First-principles data

[DFT (PBEsol)] polar orthorhombic (Pca21) HfO2 with uncompensated vacancies on 1.56% of the O sites, (001) film at +2% biaxial strain, Hf32O63 cell, uniform polarization reversal with the polar and spacer layers swapping roles (remark: the same calculation in r2SCAN+rVV10 missed its lab check; real films switch at far lower fields): intrinsic coercive field for forward switching, from the steepest slope of the energy path = 37.6 MV/cm, backward intrinsic coercive field (maximum-slope estimate from the switching path) = 30.0 MV/cm
[DFT-LDA] polar orthorhombic (Pca21) ZrO2 with La on 3.12% of the cation sites, Y on 3.12% of the cation sites and compensating vacancies on 1.56% of the O sites, stress-free, one quasi-random Zr30LaYO63 cell, uniform polarization reversal with the polar and spacer layers swapping roles (remark: the same calculation in r2SCAN+rVV10 missed its lab check; real films switch at far lower fields): intrinsic coercive field for forward switching, from the steepest slope of the energy path = 8.2 MV/cm, backward intrinsic coercive field (maximum-slope estimate from the switching path) = 5.8 MV/cm
[r2SCAN+rVV10] w-ZnO:Mg with Mg at 75% of cation sites, stress-free, one quasi-random Mg36Zn12O48 cell, uniform polarization reversal through the layered hexagonal structure (remark: this method missed its lab check; the path passes a structure below both polar states; real films switch at far lower fields): intrinsic coercive field for forward switching, from the steepest slope of the energy path = 13.0 MV/cm, backward intrinsic coercive field (maximum-slope estimate from the switching path) = 13.2 MV/cm
[DFT-LDA] Nb/N co-substituted polar orthorhombic HfO2, Nb at 6.25% of the cation sublattice and N at 3.12% of the anion sublattice, stress-free, one quasi-random Hf30Nb2O62N2 cell, uniform polarization reversal with oxygen crossing the cation planes, through Pbcm (remark: the same calculation in r2SCAN+rVV10 missed its lab check; real films switch at far lower fields): intrinsic coercive field for forward switching, from the steepest slope of the energy path = 18.7 MV/cm, backward intrinsic coercive field (maximum-slope estimate from the switching path) = 18.8 MV/cm
[r2SCAN+rVV10] HfO2 (Pca2₁), (011) film at +1% biaxial strain, uniform polarization reversal with the polar and spacer layers swapping roles (remark: this method missed its lab check; real films switch at far lower fields): intrinsic coercive field for forward switching, from the steepest slope of the energy path = 18.3 MV/cm, backward intrinsic coercive field (maximum-slope estimate from the switching path) = 18.1 MV/cm
[r2SCAN+rVV10] w-GaN:Y with Y at 8.33% of cation sites, (0001) film at +2% biaxial strain, one quasi-random Ga44Y4N48 cell, uniform polarization reversal through the layered hexagonal structure (remark: this method missed its lab check; real films switch at far lower fields): intrinsic coercive field for forward switching, from the steepest slope of the energy path = 34.4 MV/cm, backward intrinsic coercive field (maximum-slope estimate from the switching path) = 34.4 MV/cm
[DFT (r2SCAN)] w-ZnO:Mg with Mg at 33.3% of cation sites, (0001) film at +3% biaxial strain, one quasi-random Zn32Mg16O48 cell, uniform polarization reversal through the layered hexagonal structure (remark: the same calculation in r2SCAN+rVV10 missed its lab check; real films switch at far lower fields): intrinsic coercive field for forward switching, from the steepest slope of the energy path = 9.8 MV/cm, backward intrinsic coercive field (maximum-slope estimate from the switching path) = 9.8 MV/cm
[r2SCAN+rVV10] wurtzite AlN with 41.7% Sc on the cation sublattice, the Sc atoms occupying only every other basal plane, stress-free, Al28Sc20N48 cell, uniform polarization reversal through the layered hexagonal structure (remark: this method missed its lab check; real films switch at far lower fields): intrinsic coercive field for forward switching, from the steepest slope of the energy path = 13.4 MV/cm, backward intrinsic coercive field (maximum-slope estimate from the switching path) = 13.4 MV/cm
[DFT (r2SCAN)] polar orthorhombic HfO2 (space group Pca2_1) with 12.5% of the cations replaced by La and 6.25% by W, stress-free, one quasi-random Hf26La4W2O64 cell, uniform polarization reversal with oxygen crossing the cation planes, through Pbcm (remark: the same calculation in r2SCAN+rVV10 missed its lab check; real films switch at far lower fields): intrinsic coercive field for forward switching, from the steepest slope of the energy path = 18.3 MV/cm, backward intrinsic coercive field (maximum-slope estimate from the switching path) = 22.0 MV/cm
[DFT-LDA] Zn-substituted wurtzite Al0.75Sc0.25N, 18.8% on cation sites, with 6.25% of N sites vacant to compensate, stress-free, one quasi-random Al27Sc12Zn9N45 cell, uniform polarization reversal through the layered hexagonal structure (remark: the same calculation in r2SCAN+rVV10 missed its lab check; real films switch at far lower fields): intrinsic coercive field for forward switching, from the steepest slope of the energy path = 9.4 MV/cm, backward intrinsic coercive field (maximum-slope estimate from the switching path) = 11.1 MV/cm
[DFT (PBEsol)] Gd-substituted polar orthorhombic HfO2 with Gd on 12.5% of cation sites and 3.12% of the O sites vacant to compensate it, stress-free, one quasi-random Hf28Gd4O62 cell, uniform polarization reversal with the polar and spacer layers swapping roles (remark: the same calculation in r2SCAN+rVV10 missed its lab check; real films switch at far lower fields): intrinsic coercive field for forward switching, from the steepest slope of the energy path = 9.1 MV/cm, backward intrinsic coercive field (maximum-slope estimate from the switching path) = 2.0 MV/cm
[DFT-LDA] Ce-alloyed polar Pca2₁ HfO2 with Ce on 6.25% of cation sites, (111) film at +2% biaxial strain, one quasi-random Hf30Ce2O64 cell, uniform polarization reversal with oxygen crossing the cation planes, through Pbcm (remark: the same calculation in r2SCAN+rVV10 missed its lab check; real films switch at far lower fields): intrinsic coercive field for forward switching, from the steepest slope of the energy path = 18.9 MV/cm, backward intrinsic coercive field (maximum-slope estimate from the switching path) = 19.6 MV/cm
[DFT (PBEsol)] Y-substituted polar orthorhombic Hf0.5Zr0.5O2 with Y on 6.25% of cation sites and 1.56% of the O sites vacant to compensate it, (111) film at -3% biaxial strain, one quasi-random Hf15Zr15Y2O63 cell, uniform polarization reversal with oxygen crossing the cation planes, through Pbcm (remark: the same calculation in r2SCAN+rVV10 missed its lab check; real films switch at far lower fields): intrinsic coercive field for forward switching, from the steepest slope of the energy path = 14.5 MV/cm, backward intrinsic coercive field (maximum-slope estimate from the switching path) = 14.0 MV/cm
[DFT (r2SCAN)] polar orthorhombic (Pca21) ZrO2 with Ga on 3.12% of the cation sites and Ta on 3.12% of the cation sites, stress-free, one quasi-random Zr30GaTaO64 cell, uniform polarization reversal with the polar and spacer layers swapping roles (remark: the same calculation in r2SCAN+rVV10 missed its lab check; another path to the same state is lower; real films switch at far lower fields): intrinsic coercive field for forward switching, from the steepest slope of the energy path = 10.0 MV/cm, backward intrinsic coercive field (maximum-slope estimate from the switching path) = 10.0 MV/cm
[r2SCAN+rVV10] Y-substituted polar orthorhombic ZrO2 with Y on 6.25% of cation sites and 1.56% of the O sites vacant to compensate it, (111) film at -2% biaxial strain, one quasi-random Zr30Y2O63 cell, uniform polarization reversal with oxygen crossing the cation planes, through Pbcm (remark: this method missed its lab check; real films switch at far lower fields): intrinsic coercive field for forward switching, from the steepest slope of the energy path = 13.8 MV/cm, backward intrinsic coercive field (maximum-slope estimate from the switching path) = 12.6 MV/cm
[DFT (PBEsol)] Ca-substituted polar orthorhombic ZrO2 with Ca on 3.12% of cation sites and 1.56% of the O sites vacant to compensate it, (001) film at -2% biaxial strain, one quasi-random Zr31CaO63 cell, uniform polarization reversal with the polar and spacer layers swapping roles (remark: the same calculation in r2SCAN+rVV10 missed its lab check; real films switch at far lower fields): intrinsic coercive field for forward switching, from the steepest slope of the energy path = 8.4 MV/cm, backward intrinsic coercive field (maximum-slope estimate from the switching path) = 6.7 MV/cm